Simulation summary

monoclinic Sr3Al2As4 (C2/c), neutral vacancy on the arsenic sublattice, 8f site at (0.16, 0.08, 0.57), As-rich conditions
functional: r2SCAN+rVV10
ΔE_f: 3.6 eV

orthorhombic Cu2SiSe2S (Cmc21), (110) facet, outermost layer SiSeS, subsurface Cu, from the bulk band edges
functional: r2SCAN meta-GGA
conduction band minimum below the vacuum level: 4.1 eV

Li2CaGeO4 (I-42m), (101) surface, ending in half a plane of Ca over O, from the bulk band edges
functional: r2SCAN meta-GGA
conduction band minimum below the vacuum level: 0.1 eV

hexagonal BaGa(BO3)F2 (P63/m), vacancy on the barium sublattice, defect formation energy minimized over growth conditions
functional: r2SCAN with HSE06 band edges
defect formation energy at mid-gap: 1.09 eV

orthorhombic La2WO6 (Pmn21), interstitial hydrogen atom
functional: r2SCAN with HSE06 band edges
unpaired-spin count for q = +1: 0.00
unpaired-spin count for q = 0: 1
unpaired-spin count for q = -1: 0.00

monoclinic La3Ga4Al2 (C2/m), (20-1) facet, outermost layer Ga, subsurface La
functional: r2SCAN meta-GGA
direction-averaged surface stress (tensile positive): 1.0 N/m

CaCu5-type NdPt5, (10-11) facet, outermost layer Pt, subsurface Pt and NdPt2
functional: r2SCAN meta-GGA
work function Φ: 4.9 eV

orthorhombic WMoS4 (Amm2), nitrogen atom occupying a sulfur lattice site, at (0.5, 0.12, 0.83), Wyckoff 4e, for the growth condition that minimizes the defect's E_f
functional: r2SCAN+rVV10 with HSE06 band edges
defect formation energy at mid-gap: 0.96 eV

hexagonal Y3CuGeSe7 (P63), nitrogen atom occupying a selenium lattice site, 6c site at fractional coordinates (0.09, 0.57, 0.75), growth optimized for forming this defect
functional: r2SCAN with HSE06 band edges
remark: further charges may be stable
formation energy (charge +3, Fermi level at VBM): 3.13 eV
formation energy (charge +1, Fermi level at VBM): 4.00 eV
formation energy (charge 0, Fermi level at VBM): 3.04 eV
formation energy (charge -1, Fermi level at VBM): 3.33 eV

rhombohedral CdIn4P4Se (R3m), phosphorus-on-selenium antisite defect
functional: HSE06 hybrid DFT
(0/−1) CTL above the VBM: 0.06 eV
(0/−1) CTL below the CBM: 1.19 eV

triclinic DyPSe3S (P-1), vacancy on the sulfur sublattice
functional: r2SCAN+rVV10 with HSE06 band edges
remark: further charges may be stable
zero-phonon transition energy for electron capture by the q = +1 defect: 1.38 eV
relaxation energy for electron capture in charge state +1: 0.46 eV
peak emission energy E_em for electron capture at charge +1 (if radiative): 0.92 eV
300 K emission peak width (FWHM) for capture of a CBM electron by the +1 charge state: 0.39 eV

BaRu2P2 (I4/mmm), (103) surface, ending in Ru over BaP2
functional: r2SCAN meta-GGA
work function Φ: 3.7 eV

wurtzite gallium mononitride, phosphorus atom occupying a nitrogen lattice site complexed with a carbon atom occupying a gallium lattice site
functional: r2SCAN meta-GGA
remark: C_Ga–P_N(+1) can rearrange into a lower defect; C_Ga–P_N can rearrange into a lower defect
E_rel (lowest found at r = 3.23 Å, q = +1, zero at the nearest pair): 2.24 eV
E_rel (lowest found at r = 3.73 Å, q = +1, zero at the nearest pair): 1.83 eV
E_rel (lowest found at r = 3.74 Å, q = +1, zero at the nearest pair): 1.69 eV
E_rel (lowest found at r = 4.54 Å, q = +1, zero at the nearest pair): 1.41 eV

orthorhombic CaPtIn2 (Cmcm), (001) facet, outermost layer In, subsurface CaPt
functional: r2SCAN meta-GGA
specific surface energy: 1.1 J/m2

CuAsBr (R-3m)
functional: r2SCAN+rVV10
formation energy per atom: -0.3 eV atom⁻¹

AgCu2PS4 (Pmn21), Mg on Cu's site
functional: HSE06 hybrid DFT
(+1/−1) CTL above the VBM: 2.07 eV
(+1/−1) CTL below the CBM: 0.35 eV

valentinite (antimony sesquioxide), tin atom occupying an antimony lattice site
functional: DD-RSH-CAM
(+1/0) CTL above the VBM: 0.96 eV
(+1/0) CTL below the CBM: 2.89 eV
(0/−1) CTL above the VBM: 1.24 eV
(0/−1) CTL below the CBM: 2.61 eV

cubic Li2PtH6 (lithium hexahydridoplatinate(IV)) (Fm-3m), vacancy on the hydrogen sublattice
functional: DD-RSH-CAM
(+1/0) CTL above the VBM: 3.26 eV
(+1/0) CTL below the CBM: 1.65 eV
(0/−1) CTL above the VBM: 3.59 eV
(0/−1) CTL below the CBM: 1.32 eV

monoclinic Na2Te2O5 (sodium ditellurite) (C2/c), (100) facet, outermost layer O, subsurface NaO, from the bulk band edges
functional: r2SCAN meta-GGA
ionization potential (IP): 5.7 eV

cubic sodium monosulfide, phosphorus atom occupying a sulfur lattice site
functional: r2SCAN with HSE06 band edges
PL band width W(300 K) for hole capture by the -1 state: 0.42 eV

monoclinic BaBiO3 (C2/m), (20-1) surface, ending in half a plane of Bi over 2 O
functional: r2SCAN meta-GGA
out-of-plane displacement of outer bismuth atoms (positive away from the slab centre): -0.22 Å

Ca2Hf7O16 (R-3), (11-23) surface, ending in 5 O over 3 O
functional: r2SCAN meta-GGA
direction-averaged surface stress (tensile positive): 4.4 N/m

rhombohedral KNdS2 (R-3m), vacancy on the sulfur sublattice
functional: r2SCAN+rVV10 with HSE06 band edges
remark: further charges may be stable
ZPL energy for hole capture by the +1 charge state: 1.89 eV
Franck–Condon relaxation energy on hole trapping by the +1 charge state: 0.71 eV
mean energy of the phonons coupled to hole capture by a centre of charge +1: 22 meV
HR factor S, lower limit (h⁺ capture, charge state +1): 32.6
classical activation energy for non-radiative capture of a hole by the defect with charge +1: 0.49 eV
luminescence band maximum for radiative capture of a hole by the defect with charge +1: 1.18 eV

tetragonal Zn2SnSe4 (I-4), tin-on-zinc antisite defect, 2c site at fractional coordinates (0, 0.5, 0.25), growth optimized for forming this defect
functional: r2SCAN+rVV10 with HSE06 band edges
formation energy (charge +2, Fermi level at VBM): -0.93 eV
formation energy (charge 0, Fermi level at VBM): 1.39 eV